Computed values

r2SCAN+rVV10 gives the reaction Si2H6 → SiH3* + SiH3* (dissociative adsorption) on TiN(100) surface without adsorbates (1.16 nm² surface cell) a q_Bader of the reacting Ti atom at the TS of 1.81 e.